BaMn(SO4)2 in #150 | r²SCAN+U and HSE06 | wavenumber of the most intense infrared band: 1113 1/cm | integrated intensity of the strongest infrared absorption band: 2935 km/mol | infrared intensity sum: 7359 km/mol | ωLO,max: 1216 1/cm
Cs3VO(CO3)(O2)2 in Cm | r2SCAN | wavenumber of the most intense infrared band: 1567 1/cm | integrated intensity of the strongest infrared absorption band: 1615 km/mol | infrared intensity sum: 4922 km/mol | ωLO,max: 1607 1/cm
Mg3VO4 in #13 | r²SCAN+U and HSE06 | wavenumber of the most intense infrared band: 411 1/cm | integrated intensity of the strongest infrared absorption band: 1067 km/mol | infrared intensity sum: 4654 km/mol | ωLO,max: 705 1/cm
MgZr(SO4)3 in #161 | r2SCAN | wavenumber of the most intense infrared band: 956 1/cm | integrated intensity of the strongest infrared absorption band: 5104 km/mol | infrared intensity sum: 16794 km/mol | ωLO,max: 1341 1/cm
BaYAgTe2Se in #63 | r²SCAN+rVV10 and r²SCAN | wavenumber of the most intense infrared band: 125 1/cm | integrated intensity of the strongest infrared absorption band: 363 km/mol | infrared intensity sum: 1207 km/mol | ωLO,max: 192 1/cm
Fe2SiS4 in #62 | r²SCAN and HSE06 | wavenumber of the most intense infrared band: 533 1/cm | integrated intensity of the strongest infrared absorption band: 659 km/mol | infrared intensity sum: 2838 km/mol | ωLO,max: 573 1/cm
CaBiCuS3 in P21/m | r2SCAN | wavenumber of the most intense infrared band: 145 1/cm | integrated intensity of the strongest infrared absorption band: 802 km/mol | infrared intensity sum: 3432 km/mol | ωLO,max: 289 1/cm
BaMn2V2O8 in #148 | r²SCAN+U and HSE06 | wavenumber of the most intense infrared band: 724 1/cm | integrated intensity of the strongest infrared absorption band: 5178 km/mol | infrared intensity sum: 9407 km/mol | ωLO,max: 969 1/cm
CaAg2ZrF8 in I-4 | r2SCAN | wavenumber of the most intense infrared band: 363 1/cm | integrated intensity of the strongest infrared absorption band: 1444 km/mol | infrared intensity sum: 3470 km/mol | ωLO,max: 511 1/cm
MgZnCoF6 in #163 | r²SCAN+U and HSE06 | wavenumber of the most intense infrared band: 395 1/cm | integrated intensity of the strongest infrared absorption band: 776 km/mol | infrared intensity sum: 2163 km/mol | ωLO,max: 547 1/cm
CoAlO3 in #148 | r²SCAN+U | wavenumber of the most intense infrared band: 602 1/cm | integrated intensity of the strongest infrared absorption band: 1340 km/mol | infrared intensity sum: 3618 km/mol | ωLO,max: 804 1/cm
wurtzite MgTe | r²SCAN+rVV10 and r²SCAN | wavenumber of the most intense infrared band: 243 1/cm | integrated intensity of the strongest infrared absorption band: 339 km/mol | infrared intensity sum: 524 km/mol | ωLO,max: 291 1/cm [experimental value: MgTe (phase not stated): zone-centre LO phonon 292 cm⁻¹ (300 K, Raman spectroscopy)]
Ba2TaMoO6 in #225 | r²SCAN+U and HSE06 | wavenumber of the most intense infrared band: 534 1/cm | integrated intensity of the strongest infrared absorption band: 5693 km/mol | infrared intensity sum: 12337 km/mol | ωLO,max: 700 1/cm
La2NiGaO6 in P21/c | r²SCAN+U and HSE06 | wavenumber of the most intense infrared band: 312 1/cm | integrated intensity of the strongest infrared absorption band: 1175 km/mol | infrared intensity sum: 8912 km/mol | ωLO,max: 682 1/cm
K3VO(CO3)(O2)2 in Cm | r2SCAN | wavenumber of the most intense infrared band: 1580 1/cm | integrated intensity of the strongest infrared absorption band: 1468 km/mol | infrared intensity sum: 4697 km/mol | ωLO,max: 1628 1/cm
ZrSe2 in R-3m | r²SCAN+rVV10 and r²SCAN | wavenumber of the most intense infrared band: 110 1/cm | integrated intensity of the strongest infrared absorption band: 1747 km/mol | infrared intensity sum: 1803 km/mol | ωLO,max: 263 1/cm
K6MnS4 in #186 | r²SCAN+rVV10 and HSE06 | wavenumber of the most intense infrared band: 183 1/cm | integrated intensity of the strongest infrared absorption band: 566 km/mol | infrared intensity sum: 2045 km/mol | ωLO,max: 296 1/cm
rankinite (Ca3Si2O7) | r2SCAN | wavenumber of the most intense infrared band: 957 1/cm | integrated intensity of the strongest infrared absorption band: 1065 km/mol | infrared intensity sum: 7605 km/mol | ωLO,max: 1057 1/cm
Cs3CdH5 in #140 | r2SCAN | wavenumber of the most intense infrared band: 498 1/cm | integrated intensity of the strongest infrared absorption band: 5089 km/mol | infrared intensity sum: 12416 km/mol | ωLO,max: 1364 1/cm
Ba3SrMo4O16 in #1 | r2SCAN | wavenumber of the most intense infrared band: 814 1/cm | integrated intensity of the strongest infrared absorption band: 3170 km/mol | infrared intensity sum: 15590 km/mol | ωLO,max: 915 1/cm
γ-ZnCl2 | r²SCAN+rVV10 and r²SCAN | wavenumber of the most intense infrared band: 266 1/cm | integrated intensity of the strongest infrared absorption band: 250 km/mol | infrared intensity sum: 368 km/mol | ωLO,max: 318 1/cm
Ca3MoN4 in #31 | r2SCAN | wavenumber of the most intense infrared band: 639 1/cm | integrated intensity of the strongest infrared absorption band: 2288 km/mol | infrared intensity sum: 8327 km/mol | ωLO,max: 861 1/cm
LiSn(NH2)3 in P21/c | r²SCAN+rVV10 and r²SCAN | wavenumber of the most intense infrared band: 469 1/cm | integrated intensity of the strongest infrared absorption band: 428 km/mol | infrared intensity sum: 2642 km/mol | ωLO,max: 3559 1/cm
Cs3BP2 in #15 | r²SCAN+rVV10 and r²SCAN | wavenumber of the most intense infrared band: 1134 1/cm | integrated intensity of the strongest infrared absorption band: 1844 km/mol | infrared intensity sum: 2470 km/mol | ωLO,max: 1169 1/cm